crystal; symmetry; case; method; remark; photon energy at which the absorption coefficient reaches 1 μm⁻¹ [eV]
Ca2BiCl; R-3m; gap: own, wavelength: 589, thickness: 500; r2SCAN+rVV10 with independent particles and r2SCAN+rVV10's gap, where absorption reaches 1 per μm; -; 1.04
Cs2InAlF6; No. 225; gap: HSE06, wavelength: 193, thickness: 500; r2SCAN with independent particles and HSE06's gap, where absorption reaches 1 per μm; by direct transitions alone, 0.24 eV above the indirect gap; 5.73